Simulation summary

formula	case	method	remark	defect-induced Al 2p core-level binding-energy shift without final-state effects, for an individual atom 1.9 Å from the defect centre [eV]	defect-induced initial-state Al 2p binding-energy shift for one atom 2.0 Å from the defect center (lower-valued of 2 site types at that distance) [eV]	defect-induced initial-state Al 2p binding-energy shift for one atom 2.0 Å from the defect center (higher-valued of 2 site types at that distance) [eV]	defect-induced Al 2p core-level binding-energy shift without final-state effects, for an individual atom 2.3 Å from the defect centre [eV]	defect-induced O 1s core-level binding-energy shift without final-state effects, for an individual atom 2.5 Å from the defect centre [eV]	defect-induced initial-state O 1s binding-energy shift averaged over 3 atoms 2.6 Å from the defect center [eV]
Al$_{0.25}$Ga$_{0.75}$N(0001)–Al$_2$O$_3$ interface structure	O vacancy (charge 0; 3.0 Å into the amorphous Al2O3 from the interface at the Ga face (0001) of Al0.25Ga0.75N; nearest its centre are Al at 1.9 Å, Al at 2.0 Å and Al at 2.0 Å) in a stack	PBEsol on HSE06 geometries	atoms' shifts narrowly missed their lab check; one small model of the interface; the glass has partly ordered	-0.06	-0.15	0.09	0.02	0.09	0.18